Calculated properties

When Cr4SiS8 in F-43m is calculated with r²SCAN, the net magnetic moment μ is 0.00 μ_B/atom.
When MnCoGa in P-3m1 is calculated with r²SCAN, the net magnetic moment μ is 0.00 μ_B/atom.
When Ba5Bi3O in Pnma (gap: HSE06, wavelength: 248, period: 100, width: 30, height: 150) is calculated with r²SCAN+rVV10, with independent particles, the n_film(248 nm) is 1.60 and the extinction coefficient k of the film at 248 nm is 1.80.
We ran r²SCAN+U on GaTiF6 in P-1 (remark: the magnetic order is undecided) and found that its net magnetic moment μ is 0.12 μ_B/atom.
When MgAg3 in I4/mmm is calculated with r²SCAN, the ρ_calc is 8.29 g/cm3, the formation energy with respect to competing phases is -4 meV/atom, the cohesive energy (E_coh) is 2.71 eV atom⁻¹ and the DOS at the Fermi level is 0.27 per eV per atom.
When Mg6Pd in Cmcm is calculated with anisotropic Eliashberg theory in r²SCAN, the Tc (anisotropic Eliashberg, r2SCAN, any SOC correction included) is 0.0 K.
When SrPdIn6 in P4/mmm is calculated with r²SCAN, for the best-conducting or the mean polarisation (remark: above a zero of ε1 at 1.57 eV that is too damped to count), the lowest plasmon energy (best-conducting or mean polarization) is 11.21 eV.
We ran r²SCAN on HfTiSb in I4/mmm and found that its shear modulus is 45 GPa and its modulus of elasticity in tension is 120 GPa.
We ran DD-RSH-CAM with spin-orbit coupling on In2TeSe in R3m and found that its calculated Eg is 0.94 eV.
When the (130) Ti4AlN2 surface in Cmcm is calculated with r²SCAN, the work function Φ is 3.82 eV.
We ran r²SCANh on dolomite-type BaTi(BO3)2 in R-3 and found that its net magnetic moment μ is 0.00 μ_B/atom.
When Ni5GeO4(BO3)2 in Pmc21 is calculated with r²SCAN+U, the atomic volume is 9.3 Å^3/atom.
When ScNb2O6 in P21/c is calculated with r²SCAN+rVV10, the E_form is -3.19 eV atom⁻¹.
When LaSF in P4/nmm is calculated with Boltzmann equation in the hybrid HSE06, the fractional contribution of the wave-like channel to κph at T = 300 K (BTE, HSE06 force constants) is 4.25 %, the max-to-min anisotropy ratio of the phonon thermal conductivity at 300 K from HSE06 BTE calculations is 1.06, the smallest principal value of the HSE06 BTE lattice thermal conductivity tensor at 300 K is 3.94 W/(m·K), the mean frequency-normalised phonon linewidth at 300 K from HSE06 Boltzmann transport is 2.43 %, the average κL at 300 K (HSE06, BTE) is 4.10 W/(m·K) and the orientation-averaged phonon thermal conductivity at 300 K for a crystallite size of 20 nm, calculated with the HSE06 hybrid functional is 2.22 W/(m·K).
When the (10-10) surface of Zr2RuGa3 in P63/mmc is calculated with r²SCAN, the work function Φ is 3.63 eV.
When the (01-12) CdAs2 surface in P-3m1 is calculated with r²SCAN+D4, the work function Φ is 3.91 eV.
When MgBeTe2 in I-42d is calculated with r²SCAN, the atomic volume is 27.7 Å^3/atom.
When Ga2CrTe4 in P-3m1 is calculated with r²SCAN (remark: the magnetic order is undecided), the maximum local magnetic moment is 3.64 Bohr magnetons, the magnetic polarization J is 0.21 T, the Fermi-level spin polarization magnitude is 59 % and the energy of the lowest non-ferromagnetic order relative to the ferromagnetic state is 0.0 meV per magnetic atom.
When RaSrCu2O4 in P4/mmm is calculated with r²SCAN+U (remark: without scattering by spins), the BTE-calculated LTC along the a axis at 300 K using r2SCAN+U is 6.52 W/(m·K), the lattice thermal conductivity along the b axis at 300 K (BTE, r2SCAN+U) is 6.52 W/(m·K), the c-axis lattice thermal conductivity at 300 K from the Boltzmann transport equation with r2SCAN+U is 2.75 W/(m·K), the maximum directional κL at 300 K from the r2SCAN+U phonon Boltzmann transport equation is 6.52 W/(m·K) and the average κL at 300 K without isotope scattering (r2SCAN+U, phonon BTE) is 5.29 W/(m·K).
When Sr5In2Bi6 in Pbam is calculated with r²SCAN+rVV10, the B0 is 33 GPa.
When Mn3Ni7Ge2 in I4/mmm is calculated with r²SCAN, the B0 is 174 GPa.
We ran r²SCAN on the (20-21) PrNiZn surface in P-62m (nonmagnetic calculation) and found that its surface formation energy is 1.13 J/m2.
When LaAuO3 in Pbcm is calculated with r²SCAN, the high-frequency dielectric constant is 5.26, the wavenumber of the lowest optical phonon at the Γ point is 55 1/cm, the highest phonon frequency at Γ with the non-analytical term correction is 682 1/cm and the average frequency of the IR-active modes is 159 1/cm.
When Ba3B2N4 in P2_12_12_1 is calculated with HSE, the calculated Eg is 3.59 eV.